Calculated properties

Calculations on gaseous GeFBr (name: bromofluorogermylene) with r2SCAN-D4//ωB97X-D3(BJ) (remark: this method's mean absolute error is over its lab check's limit) yield a first vertical ionization energy of 10.43 eV.

With B2GP-PLYP-D3(BJ)//ωB97X-D3(BJ), we obtain for gaseous GeOF2 (name: difluorooxogermanium) a first vertical ionization energy of 12.03 eV.

Calculations on gaseous Si2H3 (name: disilenyl radical) with B2GP-PLYP-D3(BJ)//ωB97X-D3(BJ) (remark: not checked against measurements) yield a first vertical ionization energy of 8.42 eV, a VEA of 2.07 eV and a vertical detachment energy of the anion of 2.20 eV.

Calculations on gaseous Sn(nBu)Cl3 (name: butyltrichlorotin) with ωB97M-V//ωB97X-D3(BJ) (remark: not checked against measurements) yield a first vertical ionization energy of 10.60 eV, a first adiabatic ionization energy of 9.75 eV, a VEA of 0.16 eV, an AEA of 1.72 eV and a vertical detachment energy of the anion of 3.23 eV.

With PBE0-D3(BJ)//ωB97X-D3(BJ), we obtain for gaseous MoO2(Me-amd) (name: (N,N'-dimethylacetamidinato)dioxomolybdenum) (remark: not checked against measurements) a first vertical ionization energy of 7.66 eV, a first adiabatic ionization energy of 7.26 eV, a VEA of 0.60 eV, an AEA of 0.96 eV and a vertical detachment energy of the anion of 1.26 eV.

Calculations on gaseous ZnMe(OiPr) (name: isopropoxo(methyl)zinc) with CCSD(T)//ωB97X-D3(BJ) (remark: not checked against measurements) yield a first vertical ionization energy of 9.36 eV and a first adiabatic ionization energy of 8.98 eV.

With B2GP-PLYP-D3(BJ)//ωB97X-D3(BJ), we obtain for gaseous InMe2(NCO) (name: (isocyanato)dimethylindium) (remark: not checked against measurements) a first vertical ionization energy of 9.78 eV, a first adiabatic ionization energy of 8.93 eV, an AEA of 0.95 eV and a vertical detachment energy of the anion of 1.88 eV.

With r2SCAN-D4//ωB97X-D3(BJ), we obtain for gaseous Zn(NH2)2 (name: diamidozinc) (remark: not checked against measurements) a first vertical ionization energy of 8.63 eV and a first adiabatic ionization energy of 8.15 eV.

With PBE0-D3(BJ)//ωB97X-D3(BJ), we obtain for gaseous CF3CO (name: trifluoroacetyl radical) (remark: not checked against measurements) a first vertical ionization energy of 10.17 eV, a VEA of 0.82 eV and a vertical detachment energy of the anion of 1.91 eV.

With r2SCAN-D4//ωB97X-D3(BJ), we obtain for gaseous Ge(NCO)4 (name: tetrakis(isocyanato)germane) (remark: not checked against measurements) a first vertical ionization energy of 10.44 eV, a first adiabatic ionization energy of 10.44 eV, an AEA of 1.84 eV and a vertical detachment energy of the anion of 3.73 eV.

With r2SCAN-D4//ωB97X-D3(BJ), we obtain for gaseous LaCl (name: lanthanum monochloride) (remark: a ground state's spin is unsure; not a one-electron transition, so may not be a spectrum's first strong band) a first vertical ionization energy of 5.74 eV.

Calculations on gaseous As(OH)2 (name: dihydroxoarsenic) with B2GP-PLYP-D3(BJ)//ωB97X-D3(BJ) (remark: not checked against measurements) yield a first vertical ionization energy of 7.76 eV, a first adiabatic ionization energy of 7.47 eV, a VEA of 0.16 eV, an AEA of 0.72 eV and a vertical detachment energy of the anion of 0.95 eV.

Calculations on gaseous Ir(C2H4) (name: (ethylene)iridium) with CCSD(T)//ωB97X-D3(BJ) (remark: not checked against measurements) yield a first vertical ionization energy of 7.66 eV, a first adiabatic ionization energy of 7.65 eV and a VEA of 0.81 eV.

With r2SCAN-D4//ωB97X-D3(BJ), we obtain for gaseous Al(NEt2) (name: (diethylamido)aluminium) (remark: this method's mean absolute error is over its lab check's limit) a first vertical ionization energy of 7.57 eV.

With r2SCAN-D4//ωB97X-D3(BJ), we obtain for gaseous ReF2 (name: rhenium difluoride) (remark: not checked against measurements) a first vertical ionization energy of 9.73 eV, a first adiabatic ionization energy of 8.97 eV, a VEA of 1.61 eV, an AEA of 1.63 eV and a vertical detachment energy of the anion of 1.73 eV.

Calculations on gaseous 4-ClC6H4NH2 (name: 4-chloroaniline) with B2GP-PLYP-D3(BJ)//ωB97X-D3(BJ) yield a first vertical ionization energy of 7.97 eV and a first adiabatic ionization energy of 7.67 eV.

With r2SCAN-D4//ωB97X-D3(BJ), we obtain for gaseous MoCl3(OiPr) (name: trichloro(isopropoxo)molybdenum) (remark: not checked against measurements) a first vertical ionization energy of 7.89 eV, a first adiabatic ionization energy of 7.63 eV, a VEA of 1.14 eV, an AEA of 2.12 eV and a vertical detachment energy of the anion of 2.88 eV.

Calculations on gaseous Ir(allyl)(CO)3 (name: (allyl)tricarbonyliridium) with ωB97M-V//ωB97X-D3(BJ) (remark: not checked against measurements) yield a first vertical ionization energy of 8.13 eV, a first adiabatic ionization energy of 7.46 eV, an AEA (anion rearranges) of 0.65 eV and a vertical detachment energy (VDE) of the structurally rearranged anion of 1.49 eV.

Calculations on gaseous RhCl4 (name: rhodium tetrachloride) with r2SCAN-D4//ωB97X-D3(BJ) (remark: not checked against measurements) yield a first vertical ionization energy of 9.76 eV, a first adiabatic ionization energy of 9.48 eV, a VEA of 3.63 eV, an AEA of 4.47 eV and a vertical detachment energy of the anion of 4.53 eV.

Calculations on gaseous Fe(iPr-amd) (name: (N,N'-diisopropylacetamidinato)iron) with ωB97M-V//ωB97X-D3(BJ) (remark: not checked against measurements; a ground state's spin is unsure) yield a first vertical ionization energy of 5.88 eV, a first adiabatic ionization energy of 5.58 eV, a VEA of 0.43 eV and an AEA of 0.58 eV.

Calculations on gaseous In(tBu)2 (name: bis(tert-butyl)indium) with r2SCAN-D4//ωB97X-D3(BJ) (remark: not checked against measurements) yield a first vertical ionization energy of 6.20 eV, a first adiabatic ionization energy of 5.54 eV, a VEA of 0.90 eV, an AEA of 1.34 eV and a vertical detachment energy of the anion of 1.52 eV.

With ωB97M-V//ωB97X-D3(BJ), we obtain for gaseous SbH (name: antimony monohydride) (remark: not checked against measurements) a first vertical ionization energy of 8.57 eV, a first adiabatic ionization energy of 8.58 eV, a VEA of 1.25 eV, an AEA of 1.26 eV and a vertical detachment energy of the anion of 1.25 eV.

Calculations on gaseous BMeEt (name: ethyl(methyl)boron) with PBE0-D3(BJ)//ωB97X-D3(BJ) (remark: not checked against measurements) yield a first vertical ionization energy of 7.25 eV, an AEA of -0.01 eV and a vertical detachment energy of the anion of 0.21 eV.

Calculations on gaseous Mo(CO)2(PMe3) (name: dicarbonyl(trimethylphosphine)molybdenum) with r2SCAN-D4//ωB97X-D3(BJ) (remark: not checked against measurements) yield a first vertical ionization energy of 6.85 eV, a first adiabatic ionization energy of 6.60 eV, a VEA of 0.83 eV, an AEA of 0.91 eV and a vertical detachment energy of the anion of 0.92 eV.